According to DD-r²SCAN, a Pd dopant on a Hf site (Pd_Hf) in monoclinic hafnium dioxide (overall spin moment 1 μB when the defect charge is -1, 0 μB when it is -2, metastable arrangement when it is -2) (remark: a lower electronic state was found; such barriers missed their lab check, and real ones can be far lower) has a ΔE_b for electron capture, q = -1 (classical, from potential energy curves along the configuration coordinate) of 0.67 eV and a Marcus barrier for electron capture in charge state -1 of 0.61 eV.

According to DD-r²SCAN, a Bi dopant on a Si site (Bi_Si) in beta-trisilicon tetranitride (overall spin moment 1 μB when the defect charge is 0, 0 μB when it is -1, metastable arrangement when it is 0) (remark: it has rearranged away from the named sites; one charge is never the lowest (negative U); from an extrapolated curve; such barriers missed their lab check, and real ones can be far lower) has a height of the crossing point above the initial-state minimum in the configuration coordinate diagram, hole capture at q = -1 of 0.65 eV.